Computed values

| Crystal | Space group | System | Method | Remark | Result |
|---|---|---|---|---|---|
| HfTi2Sb (110) | Cmcm, No. 63 | 7.6-Å-thick slab | r²SCAN | - | mean NN distance 2.794 angstrom; distance between the top and bottom atomic planes of the slab 6.973 angstrom; minimum nearest-neighbour distance 2.673 angstrom |
| Sr2ZnWO6 (100) | I4/m, No. 87 | 11.1-Å-thick slab | HSE | - | mean NN distance 1.986 angstrom; distance between the top and bottom atomic planes of the slab 11.04 angstrom; minimum nearest-neighbour distance 1.761 angstrom |
| Rb2CdF4 (001) | I4/mmm, No. 139 | 13.8-Å-thick slab | HSE | - | mean NN distance 2.401 angstrom; distance between the top and bottom atomic planes of the slab 11.39 angstrom; minimum nearest-neighbour distance 2.194 angstrom |
| TaNb2Ge2 | P4/mbm | (100) surface, 3.4 Å film | r²SCAN | - | mean NN distance 2.707 angstrom; distance between the top and bottom atomic planes of the slab 2.275 angstrom; minimum nearest-neighbour distance 2.680 angstrom |
| Hf6CN2 | P-31m | (11-20) surface, 8.3 Å film | r²SCAN | - | mean NN distance 2.198 angstrom; distance between the top and bottom atomic planes of the slab 7.076 angstrom; minimum nearest-neighbour distance 2.102 angstrom |
| D023 ZrAl3 | I4/mmm | (100) surface, 6.0 Å film | r²SCAN | - | mean NN distance 2.825 angstrom; distance between the top and bottom atomic planes of the slab 4.237 angstrom; minimum nearest-neighbour distance 2.783 angstrom |
| PtPd2Ni4 | R3m | (11-20) surface, 4.0 Å film | r²SCAN | - | mean NN distance 2.460 angstrom; distance between the top and bottom atomic planes of the slab 2.692 angstrom; minimum nearest-neighbour distance 2.235 angstrom |
| Sc2Al3Ge2 (100) | C2/m, No. 12 | 4.8-Å-thick slab | r²SCAN | - | mean NN distance 2.702 angstrom; distance between the top and bottom atomic planes of the slab 3.473 angstrom; minimum nearest-neighbour distance 2.649 angstrom |
| Zr2SSeTe2 | Pm, No. 6 | nanosheet, 2L | r²SCAN+D3(BJ) | - | mean NN distance 2.696 angstrom; thickness excluding van der Waals radii 9.815 angstrom; mean spacing of neighbouring layers 6.454 angstrom |
| Cs2PbCl6 | P-3m1 | (10-10) surface, 12.6 Å film | HSE | - | mean NN distance 2.764 angstrom; distance between the top and bottom atomic planes of the slab 10.55 angstrom; minimum nearest-neighbour distance 2.503 angstrom |
| Ni2Cu (101) | I41/amd, No. 141 | 10.3-Å-thick slab | r²SCAN | - | mean NN distance 2.417 angstrom; distance between the top and bottom atomic planes of the slab 9.915 angstrom; minimum nearest-neighbour distance 2.320 angstrom |
| La5CoAu2 (100) | Pbam, No. 55 | 4.5-Å-thick slab | r²SCAN | - | mean NN distance 2.869 angstrom; distance between the top and bottom atomic planes of the slab 3.220 angstrom; minimum nearest-neighbour distance 2.718 angstrom |
| LaIrPtSi2 | P4/nmm | (100) surface, 6.3 Å film | r²SCAN | - | mean NN distance 2.533 angstrom; distance between the top and bottom atomic planes of the slab 4.515 angstrom; minimum nearest-neighbour distance 2.338 angstrom |
| NiCuF6 | R-3 | (11-20) surface, 12.2 Å film | r²SCAN | doubtful | mean NN distance 1.804 angstrom; distance between the top and bottom atomic planes of the slab 12.67 angstrom; minimum nearest-neighbour distance 1.715 angstrom |
| Pb2Sn2SeTe3 (010) | C2/m, No. 12 | 11.1-Å-thick slab | r²SCAN | - | mean NN distance 2.983 angstrom; distance between the top and bottom atomic planes of the slab 9.211 angstrom; minimum nearest-neighbour distance 2.772 angstrom |
| CeRu4Sn6 (001) | I-42m, No. 121 | 9.7-Å-thick slab | r²SCAN | - | mean NN distance 2.572 angstrom; distance between the top and bottom atomic planes of the slab 8.785 angstrom; minimum nearest-neighbour distance 2.484 angstrom |
| Zr3Fe (100) | Cmcm, No. 63 | 4.9-Å-thick slab | r²SCAN | - | mean NN distance 2.565 angstrom; distance between the top and bottom atomic planes of the slab 3.409 angstrom; minimum nearest-neighbour distance 2.486 angstrom |
| anticotunnite Li2S (010) | - | 5.6-Å-thick slab | HSE | - | mean NN distance 2.322 angstrom; distance between the top and bottom atomic planes of the slab 4.324 angstrom; minimum nearest-neighbour distance 2.288 angstrom |
| CoSn2 | I4/mcm | (101) surface, 4.1 Å film | GGA-PBEsol | - | mean NN distance 2.602 angstrom; distance between the top and bottom atomic planes of the slab 2.780 angstrom; minimum nearest-neighbour distance 2.600 angstrom |
| Ni3Sn | P63/mmc | (10-10) surface, 9.1 Å film | r²SCAN | - | mean NN distance 2.481 angstrom; distance between the top and bottom atomic planes of the slab 7.641 angstrom; minimum nearest-neighbour distance 2.382 angstrom |
| Pd3Cu2 | P4/mmm | (101) surface, 10.8 Å film | r²SCAN | - | mean NN distance 2.568 angstrom; distance between the top and bottom atomic planes of the slab 10.27 angstrom; minimum nearest-neighbour distance 2.477 angstrom |
| LaZn5Ga2 (010) | Immm, No. 71 | 14.1-Å-thick slab | r²SCAN | - | mean NN distance 2.601 angstrom; distance between the top and bottom atomic planes of the slab 13.00 angstrom; minimum nearest-neighbour distance 2.456 angstrom |
| Co4Cu | - | slab model of the (110) surface, approximately 12 Å thick, {210} in cubic notation, with nickel replacing the outermost cobalt | GGA-PBEsol | - | mean NN distance 2.396 angstrom; thickness excluding van der Waals radii 10.65 angstrom; first-neighbor distance from a substitutional site to the film's host atoms 2.339 angstrom |
| LiAgMoO4 (100) | I-4, No. 82 | 10.1-Å-thick slab | HSE | - | mean NN distance 1.852 angstrom; distance between the top and bottom atomic planes of the slab 10.07 angstrom; minimum nearest-neighbour distance 1.735 angstrom |